Calculated properties

Calculations on ordered MoS0.25Se1.75 (space group Pm, #6) (-1.5% biaxial strain in the (001) plane) with DFT-LDA yield a m_h* (harmonic average over directions) of 1.057 m_0.
With TPSS, we obtain for BaNi2Sb2O8 (space group R3, #146) (remark: doubtful) a m_h* (harmonic average over directions) of 7.095 m_0.
Calculations on LuGa2AlS6 (space group R3, #146) with r2SCAN meta-GGA yield a m_h* (harmonic average over directions) of 1.117 m_0.
Calculations on InAl5As6 (space group P3m1, #156) (+3.6% shear strain between [1-100] and [11-20]) with DFT-LDA yield a m_h* (harmonic average over directions) of 0.216 m_0.
With r²SCAN+SOC, we obtain for AlSb (+2% biaxial strain in the (111) plane) a m_h* (harmonic average over directions) of 0.174 m_0, a strain-induced change in total energy of 8.728 meV atom⁻¹ and a mean in-plane normal stress in the tension-positive convention of 2.317 GPa. In the lab, unstrained AlSb (F-43m) shows a hole mass of 0.4 m_e.
Calculations on Cs6OBr4 (space group R-3c, #167) with SCAN (remark: doubtful) yield a m_h* (harmonic average over directions) of 8.284 m_0.
Calculations on AuSO3 (space group P2_1/m, #11) with LDA+U (remark: doubtful: the gap is so narrow that the bands may be inverted) yield a m_h* (harmonic average over directions) of 1.646 m_0.
With GGA-PBE, we obtain for Li4SrS2Br2 (space group P4/mmm) a m_h* (harmonic average over directions) of 0.962 m_0, a G_H of 13.76 GPa, an isotropic Young's modulus in the Voigt–Reuss–Hill (VRH) scheme of 35.42 GPa, a second-order elastic constant C11 of 54.66 GPa and a second-order elastic constant C12 of 19.15 GPa.
Calculations on PbSnO3 (space group P4mm, #99) with r2SCAN meta-GGA (remark: doubtful) yield a m_h* (harmonic average over directions) of 1.681 m_0.
Calculations on ScLuAl2O6 (space group P-3m1) with GGA-PBEsol yield a m_h* (harmonic average over directions) of 1.082 m_0.
Calculations on alpha-Al2O3 (-2.4% biaxial strain in the (0001) plane) with LAK yield a m_h* (harmonic average over directions) of 1.270 m_0.
With GFN1-xTB (tight binding), we obtain for α-Si3N4 (+1.6% uniaxial strain along [0001], other dimensions held) (remark: doubtful) a m_h* (harmonic average over directions) of 3.436 m_0.
With GGA-PBE, we obtain for α-Ga2O3 (space group R-3c) (+1% biaxial strain in the (0001) plane, other dimensions held) a m_h* (harmonic average over directions) of 1.477 m_0, a strain-induced change in total energy of 2.846 meV atom⁻¹ and a mean in-plane normal stress in the tension-positive convention of 4.847 GPa.
Calculations on ordered Sc0.5Al0.5N (space group P3m1, #156) (on the lattice of InAlN2) with GGA-PBE yield a m_h* (harmonic average over directions) of 2.297 m_0.
With GGA-PBEsol, we obtain for ZnCdGeSiO6 (space group R3, #146) (+3% uniaxial strain along [0001]) (remark: doubtful) a m_h* (harmonic average over directions) of 2.218 m_0.
With GGA-PBE, we obtain for ordered CdTe0.25S0.75 (space group P-43m, #215) (+0.8% uniaxial strain along [111]) a m_h* (harmonic average over directions) of 0.235 m_0.
With GGA-PBEsol, we obtain for SnSi2O6 (space group C222, #21) (on the lattice of GeSi2O6) (remark: doubtful) a m_h* (harmonic average over directions) of 2.048 m_0.
With GGA-PBEsol, we obtain for InAl2As3 (space group Cm, #8) (on the lattice of InAl2P3) a m_h* (harmonic average over directions) of 0.277 m_0.
Calculations on YScIn2N4 (space group Pmm2, #25) (+1.6% uniaxial strain along [100]) with optB88-vdW yield a m_h* (harmonic average over directions) of 0.731 m_0, a strain-induced change in total energy of 2.938 meV atom⁻¹ and a σ_uniaxial (tensile > 0) of 4.390 GPa.
Calculations on cubic perovskite YAlO3 with GGA-PBEsol yield a m_h* (harmonic average over directions) of 0.723 m_0, a G_H of 148.2 GPa, an isotropic Young's modulus in the Voigt–Reuss–Hill (VRH) scheme of 361.9 GPa, a second-order elastic constant C11 of 404.6 GPa and a second-order elastic constant C12 of 121.9 GPa.
Calculations on α-PbO (space group P4/nmm) with DFT-LDA yield a m_h* (harmonic average over directions) of 2.690 m_0.
Calculations on Ba2AlTaO6 (space group P4/mmm, #123) with RPBE (remark: doubtful) yield a m_h* (harmonic average over directions) of 1.369 m_0.
With DFT-LDA, we obtain for 4H-SiC a m_h* (harmonic average over directions) of 0.639 m_0. When it is measured, the hole mass is 1 m_e (4H, 300 K).
With WC, we obtain for a sheet of CdF2 (+1% biaxial strain in its plane) (remark: doubtful) a m_h* (harmonic average over directions) of 1.991 m_0.